dissociation of adsorbed Ir(hfac)(CO)2 into adsorbed Ir(CF3C(O)CC(CF3)O)(CO)2 and adsorbed H on Ir(111) carrying 11.2 preadsorbed Al atoms per nm², 1.61 nm² cell, hfac: hexafluoroacetylacetonate / harmonic transition-state theory on rev-vdW-DF2 (remark: this method missed its lab check on clean surfaces' barriers; the surface itself rearranges; the layer rearranges into a higher form than its reference, and a lower one may exist; the search may have missed a lower arrangement of the layer; only an estimate, as no saddle converged; may be too fast, as any rise to the separated fragments isn't counted; further bonds break past the saddle) / reactive sticking coefficient at 300 °C (log10): 0.0